First-principles data

Formula, Case, Theory, Shortest non-bonded adsorbate I to surface S distance [Å], Largest change in Si-H bond length on adsorption [Å], Largest change in I-Si bond length on adsorption [Å]
SiH2I2 on freestanding 1L-WS2, "molecular adsorption, coverage 0.72 nm⁻²", r2SCAN+rVV10, 3.92, 0.003, 0.002